## Fe2Pt3Pd2 (C2/m)
HSE results
calculated energy gap: 0.00 eV

## KH2PO4 (Fdd2)
HSE results
calculated energy gap: 7.33 eV
measured: KH2PO4 (I-42d): band gap = 6.95 eV (298 K)